Crystal & Case & Theory & Remark & Activation energy relative to the separately adsorbed reactants [eV] \\
\hline
H$_{2}$O* + Cl* → HCl* + OH* on Rh(100) & - & r2SCAN+rVV10//rev-vdW-DF2 & the same calculation in rev-vdW-DF2 missed its lab check; only an estimate, as no saddle converged; a reactant or product has no intact minimum & 1.85 \\
ZrI$_{4}$* + AlH$_{2}$* → AlH$_{2}$I* + ZrI$_{3}$* on the Al-terminated D023 ZrAl$_{3}$(110) surface & - & RPBE//rev-vdW-DF2 & - & 0.99 \\
reaction Ir(MeCp)(cod)* + O* → Ir(cyclo[CCH2CH2CHCHCH2CH2CH])(MeCp)* + OH* on Ir(111) precovered with 5.0 O per nm² & 1.61 nm² cell, cod: 1,5-cyclooctadiene & RPBE//rev-vdW-DF2 & - & 1.65 \\
the reaction Ru(Me-amd)2(CO)2* + H* → Ru(Me-amd)(CO)2* + HMe-amd* on Ru(10-15) precovered with 11.8 H per nm² & 1.69 nm² cell, HMe-amd: N,N'-dimethylacetamidine, Me-amd: N,N'-dimethylacetamidinate & rev-vdW-DF2 & this method missed its lab check on clean surfaces' barriers; an adsorbed state may be short-lived; the barrier may be far too high, as the path may not begin at the reactant's lowest pose; the barrier may be too low, as DFT didn't follow the whole path; DFT didn't follow the whole path & 2.22 \\
Langmuir–Hinshelwood step H$_{2}$* + Br* → HBr* + H* on Hf/N-terminated HfN(100) & - & RPBE//rev-vdW-DF2 & a lower path, on which other bonds change too, may exist; freeing the products takes more than this barrier; the path's real top is probably higher; probably too high; only an estimate, as no saddle converged; a reactant or product has no intact minimum & 1.96 \\
the reaction CuI* + H* → Cu* + HI* on Al/Cu-terminated θ-CuAl2(101) & - & r2SCAN+rVV10//rev-vdW-DF2 & the same calculation in rev-vdW-DF2 missed its lab check; only an estimate, as no saddle converged & 1.98 \\
the reaction RuF5* + AlH3* → AlH3F* + RuF4* on Al/Ru-terminated RuAl(110) & - & optB88-vdW//rev-vdW-DF2 & the same calculation in rev-vdW-DF2 missed its lab check; a lower minimum lies just before the saddle; the top lies below the separated reactants or products & -0.17 \\